- fluorine-doped anatase TiO2 (I41/amd), 0.781% O-site substitution, 4.6×10²⁰ cm⁻³, periodic neutral impurities, r2SCAN lattice of the undoped host, spin-orbit coupling neglected: LAK on r²SCAN geometries (remark: not checked against measurements) free-electron-to-donor ratio n/ND 1
- O_N-doped cubic BN (F-43m) at 6.25% N-site occupancy (5.3×10^21 cm^-3), periodic neutral impurities, r2SCAN lattice of the undoped host, spin-orbit coupling neglected: r2SCAN (remark: not checked against measurements) free-electron-to-donor ratio n/ND 1
- Ta_Ti-doped cubic SrTiO3 (Pm-3m) at 12.5% Ti-site occupancy (2.1×10^21 cm^-3), periodic neutral impurities, r2SCAN lattice of the undoped host, spin-orbit coupling neglected: LAK on r²SCAN geometries (remark: not checked against measurements; forms that distort the whole host were lower) free-electron-to-donor ratio n/ND 1
- MgZnO2:Al (space group Pmc2₁) with Al substituting 6.25% of Zn, [Al_Zn] = 1.3×10²¹ cm⁻³, ordered alloy supercell, periodic charge-neutral doping, pristine r2SCAN lattice constants, SOC not included: TASK on r²SCAN geometries (remark: not checked against measurements) free-electron-to-donor ratio n/ND 1
- α-Ga2O3:Cl (R-3c) with Cl_O on 4.17% of O sites, 2.6×10²¹ cm⁻³, periodic neutral impurities, r2SCAN lattice of the undoped host, spin-orbit coupling neglected: TASK on r²SCAN geometries (remark: not checked against measurements) free-electron-to-donor ratio n/ND 1
- cubic SrTiO3 (Pm-3m) with Nb on 6.25% of the Ti sites (1.0×10²¹ cm⁻³), periodic array of neutral dopants, at the undoped r2SCAN lattice, no spin-orbit coupling: TASK on r²SCAN geometries (remark: not checked against measurements; forms that distort the whole host were lower) free-electron-to-donor ratio n/ND 1
- GaP (space group F-43m) doped with Se to 1.5×10²¹ cm⁻³ (6.25% substitution of P), periodic neutral impurities, r2SCAN lattice of the undoped host, spin-orbit coupling neglected: r2SCAN (remark: not checked against measurements) free-electron-to-donor ratio n/ND 1